PET-OMat-S (machine-learned potential) predicts that BaNi2Ge2 in Fmmm, No. 69 has a max. Γ phonon freq. (computed cell) of 249.6 cm⁻¹.
r2SCAN meta-GGA gives TlIn4IBr4 in Imm2, No. 44 a max. Γ phonon freq. (computed cell) of 100.6 cm⁻¹ and an alloy formation enthalpy from the Immm parent compounds TlIn4I5 and TlIn4Br5 of 3.962 meV per atom.
GGA-PBEsol gives beta-GaN a max. Γ phonon freq. (computed cell) of 668.2 cm⁻¹.
GGA-PBEsol gives CdHgTe2 in Pmn2_1, No. 31 a max. Γ phonon freq. (computed cell) of 154.3 cm⁻¹ and an alloy formation enthalpy from the P42/mnm parent compounds CdTe and HgTe of 3.861 meV per atom.
MACE-MPA-0 (machine-learned potential) predicts that NbNi2Si3 in Cm, No. 8 has a max. Γ phonon freq. (computed cell) of 338.6 cm⁻¹.
CHGNet 0.3.0+D3(BJ) (machine-learned potential) gives HfVI6 in C2/m, No. 12 (+1.5% equibiaxial strain in (0001)) a max. Γ phonon freq. (computed cell) of 140.8 cm⁻¹, an energy difference ΔE with respect to the unstrained lattice of 0.935 meV per atom and an average in-plane normal stress (+ tensile, − compressive) of 0.307 GPa.
DFT-LDA predicts that Cd2MnI2Cl4 in C2/m, No. 12 has a max. Γ phonon freq. (computed cell) of 233.8 cm⁻¹ and a highest spin moment of any atom of 4.710 μ_B.
GGA-PBEsol gives Hg2Zn2Se3Te in C2, No. 5 a max. Γ phonon freq. (computed cell) of 214.1 cm⁻¹.
r2SCAN meta-GGA predicts that BeCu2GeSe2S2 in C2 has a max. Γ phonon freq. (computed cell) of 531.0 cm⁻¹ and an alloy formation enthalpy from the I-42m parent compounds BeCu2GeS4 and BeCu2GeSe4 of 4.170 meV per atom.
HISS gives Lu3ScB8 in P6/mmm (remark: doubtful) a max. Γ phonon freq. (computed cell) of 806.8 cm⁻¹.
r2SCAN meta-GGA gives In5Cl2Br3 in C2/m, No. 12 a max. Γ phonon freq. (computed cell) of 118.9 cm⁻¹.
Hartree-Fock gives Sr2Ti2SnO8 in C2/m a max. Γ phonon freq. (computed cell) of 745.6 cm⁻¹.
r2SCAN+D3(BJ) gives ZrVBr6 in P-31m (at 4.5 GPa) a max. Γ phonon freq. (computed cell) of 294.9 cm⁻¹ and a highest spin moment of any atom of 2.440 μ_B.
SevenNet-l3i5 (machine-learned potential) gives AgMnInS3 in P1, No. 1 (+1% equibiaxial strain in (001)) a max. Γ phonon freq. (computed cell) of 303.7 cm⁻¹, an energy difference ΔE with respect to the unstrained lattice of 1.150 meV per atom and an average in-plane normal stress (+ tensile, − compressive) of 0.771 GPa.
GGA-PBEsol gives LaInOTe2 in Aem2 a max. Γ phonon freq. (computed cell) of 458.9 cm⁻¹.
HSE06 hybrid DFT gives Al2B2AsP3 in Pm, No. 6 a max. Γ phonon freq. (computed cell) of 713.0 cm⁻¹ and an alloy formation enthalpy from the Pmn21 parent compounds AlBP2 and AlBAs2 of -16.38 meV per atom.
GGA-PBEsol predicts that CaMg2Te3 in C2/m, No. 12 has a max. Γ phonon freq. (computed cell) of 264.3 cm⁻¹.
HSE06 hybrid DFT predicts that CsSnBr3 in R-3c, No. 167 has a max. Γ phonon freq. (computed cell) of 150.6 cm⁻¹.
r2SCAN+rVV10 predicts that Ga2SiGeTe2 in Cm has a max. Γ phonon freq. (computed cell) of 400.9 cm⁻¹ and an alloy formation enthalpy from the R-3m parent compounds GaGeTe and GaSiTe of 1.567 meV per atom.
GGA-PBEsol gives MgCdNb2S7 in C2, No. 5 a max. Γ phonon freq. (computed cell) of 439.1 cm⁻¹.
r2SCAN meta-GGA gives TaNbCo2SiGe in I-4, No. 82 a max. Γ phonon freq. (computed cell) of 366.7 cm⁻¹ and an alloy formation enthalpy from the P-4m2 parent compounds TaNbCo2Si2 and TaNbCo2Ge2 of -1.284 meV per atom.
SevenNet-l3i5 (machine-learned potential) predicts that Nb2Ta in C2/m, No. 12 has a max. Γ phonon freq. (computed cell) of 201.9 cm⁻¹.
PET-MAD-S 1.6 (machine-learned potential) predicts that AlGaTe2 in P4/mmm, No. 123 has a max. Γ phonon freq. (computed cell) of 170.6 cm⁻¹ and an alloy formation enthalpy from the Fm-3m parent compounds GaTe and AlTe of -7.422 meV per atom.
HSE06 hybrid DFT predicts that BaCa2Zn3O3S3 in R3 has a max. Γ phonon freq. (computed cell) of 534.2 cm⁻¹ and an alloy formation enthalpy from the P3m1 parent compounds BaZnOS and CaZnOS of -3.441 meV per atom.